Simulation summary

We ran GGA-PBEsol on tetragonal Rb2HfIBr5 [I4mm] ([110], [001] shear strain component = +1.5%) and found that its calculated bandgap is 2.6 eV.
We ran r²SCAN on Mg2CuGaS4 [I-42m] and found that its calculated bandgap is 2.1 eV.
When orthorhombic PtPd2Cd [Cmmm] is calculated with HSE12s, the calculated bandgap is 0.0 eV.
When tetragonal TiPtZn [P4mm] is calculated with HSE, the calculated bandgap is 0.0 eV.
We ran v2-sregTM on Heusler MnCo2Si [Fm-3m] and found that its calculated bandgap is 0.0 eV. In experiments on it, the band gap is 0 eV (full-Heusler, metallic, no gap).
We ran r2SCANh on monoclinic In2AlGaTeSe3 [Cm] and found that its calculated bandgap is 1.4 eV.
When hexagonal Hf4AlAsN2 [P-6m2] is calculated with HSE, the calculated bandgap is 0.0 eV.
When face-centered cubic platinum ((111)-plane biaxial strain: +2.25%) is calculated with HSE, the calculated bandgap is 0.0 eV. In experiments on unstrained Pt (Fm-3m), the band gap is 0 eV (a metal, no gap).
We ran HSE on InGaPAs [Pm] and found that its calculated bandgap is 1.1 eV.
When ferroelectric LiNbO3 [R3c] (+1% biaxial strain in the (0001) plane) is calculated with MN12-SX, the calculated bandgap is 5.4 eV. When unstrained LiNbO3 (R3c) is measured, the band gap is 4.0 eV (approximate).
We ran HSE on Ga2NAs [R3m] (at 6 GPa) and found that its calculated bandgap is 0.0 eV.
We ran evGW0@r2SCAN on rhombohedral Zn2ScGa3O8 [R-3m] and found that its calculated bandgap is 4.9 eV.
When orthorhombic PtAg2Cu [Cmmm] (using the PtPd2Cu cell parameters) is calculated with MS2, the calculated bandgap is 0.0 eV.
When monoclinic Ga4Al2N4SbP [Cm] ((100)-plane biaxial strain: +1.5%) is calculated with GGA-PBEsol, the calculated bandgap is 0.0 eV.
We ran DD-RSH-CAM+SOC on stibnite-type bismuth sulfide (uniaxial [001] strain of -1.6%) and found that its calculated bandgap is 1.4 eV. In the lab, unstrained Bi2S3 (Pnma) shows a band gap of 1.3 eV (direct).
We ran r²SCAN on tetragonal Sr2Pt2GaGe [P4mm] and found that its calculated bandgap is 0.0 eV.